Simulation summary

Mn3TlC (Pm-3m, cubic)
functional: r²SCAN
formation enthalpy: 0.02 eV/atom

TlBiCl6 (C2/m, monoclinic)
functional: optB88-vdW
formation enthalpy: -1.00 eV/atom